formula	space group	method	electronic DOS in a window of about ±0.4 eV centered on the Fermi energy [states/eV per atom]
orthorhombic Al3Ti4	Cmmm, #65	DFT-r2SCAN	0.623